Simulation summary

Crystal; Symmetry; Case; Theory; Remark; Result
MgSrSe2; #166; -; DFT-HSE06; -; theoretical direct band gap 3.202 eV
AlZnMg6; #38; -; PET-OMAD-S (machine-learned potential); -; V/N 20 Å³/atom
HfZrCN; I41md; -; DFT-PBEsol; -; bulk modulus 260 GPa
NiMn2Cr; #123; uniaxial strain ε = -0.75% along [100]; LAK; -; "DOS near E_F (about ±0.2 eV) 1.143 states/eV per atom; mean Fermi velocity ⟨v_F⟩ 2.021 10⁵ m/s; DOS spin polarization near E_F 6.77 %; maximum local spin moment 3.609 Bohr magnetons"
hexagonal diamond Si; P63/mmc; +4.5% shear strain between [1-100] and [0001]; DFT (LDA); -; "ΔE vs. the undeformed cell 5.980 meV atom⁻¹; shear stress 2.147 GPa"
BaSr; P-6m2; -; DFT-r2SCAN; doubtful; electrical resistivity at 300 K 89 micro-ohm cm
PbAg2SeTe2; #36; -; DFT (LDA); doubtful: it includes the strain energy of another functional's geometry; formation enthalpy 0.0 eV/atom
MoWN2; #38; -; optB86b-vdW; -; DOS near E_F (about ±0.2 eV) 0.547 states/eV per atom
LaPdInGa2; F222; -; DFT-r2SCAN; -; V/N 21 Å³/atom
SnSi5; #119; uniaxial strain ε = -1.5% along [001]; DFT-PBEsol; -; "ΔE vs. the undeformed cell 1.592 meV atom⁻¹; longitudinal stress in uniaxial tension (+) or compression (−) -1.481 GPa"
Ti3ZrHf2N6; #12; uniaxial strain ε = +1.6% along [100]; DFT-PBEsol; without LO-TO splitting; highest-frequency Γ mode without LO–TO splitting 560 1/cm
Rh2In2Sn; P-3m1; +3% biaxial strain in the (0001) plane, other dimensions held; DFT-PBEsol; without LO-TO splitting; highest-frequency Γ mode without LO–TO splitting 186 1/cm
BiLaO2Se; #11; uniaxial strain ε = +3% along [001]; DFT-r2SCAN; -; "longest La–neighbour distance in the first coordination sphere 2.442 angstrom; strain averaged over the two transverse directions -0.972 %"
HfTiZrN3; #44; -; DFT-r2SCAN; -; formation enthalpy -1.9 eV/atom
Rb2ZnO2; Ibam; -; DD-RSH-CAM; -; theoretical bandgap 5.5 eV
InAlPAs; Pmm2; +1.5% uniaxial strain along [001]; DFT-r2SCAN; -; V/N 24 Å³/atom